{"formula": "wurtzite gallium mononitride", "sg": "P63mc", "case": "pair made of a substitutional lithium impurity at the gallium site and a substitutional aluminum impurity at the gallium site, charge 0, spin 1, about C1 symmetry, nucleus: Ga with 4 N at 1.92 to 1.94 Å, 1.94 Å from the atom with the most spin", "xc": "PBEsol on HSE06 geometries", "nuclear quadrupole coupling constant (NQCC) of gallium-69 [MHz]": 9.35, "atomic spin population (Voronoi partitioning) [electrons]": -0.001}
{"formula": "beta-Ga2O3", "sg": "C2/m", "case": "Ca on Ga's site next to Li on Ga's site, charge -2, spin 1/2, on the Ga site with 4 O at a mean 1.84 Å and the Ga site with 6 O at a mean 2.00 Å, about C1 symmetry, nucleus: Ga with 6 O at 1.93 to 2.03 Å, 1.93 Å from the atom with the most spin", "xc": "HSE06 hybrid DFT", "nuclear quadrupole coupling constant (NQCC) of gallium-69 [MHz]": 9.72, "nuclear quadrupole coupling asymmetry η": 0.42, "atomic spin population (Voronoi partitioning) [electrons]": -0.006, "atomic s spin population ρ_s (PAW sphere) [electrons]": -0.005, "integrated p spin density inside the atomic PAW sphere [electrons]": -0.008, "d contribution to the site's PAW-sphere spin magnetisation [electrons]": 0.002}